DFT results

LiMgPtSb (F-43m) by PBEsol -> volume 17 Å³ per atom